Simulation summary

amorphous SiO2 with 1.4 free OH per nm², ligand transfer O* + TaF5 → O-TaF4* + F*, which hands F to a top Si atom (originally bonded to 4 O), 1.45 nm² cell by transition-state theory on ωB97M-V//r2SCAN+rVV10 (remark: not checked against measurements; a higher saddle may lie on the way; a lower path may exist; one patch of a glass that a learned potential made; the barrier may be largely the molecule's release from another site; the site is in a strained three-membered ring; the surface is metastable, as it has a lower form) -> log10 of the pseudo-first-order rate constant in s⁻¹ per free site, from the gas at 1 Torr and 350 °C 1.0, log10 k_ads→TS (s⁻¹) at 150 °C, adsorbed state as reactant -1.5, log10 k_ads→TS (s⁻¹) at 250 °C, adsorbed state as reactant 1.0, log10 k_ads→TS (s⁻¹) at 350 °C, adsorbed state as reactant 2.8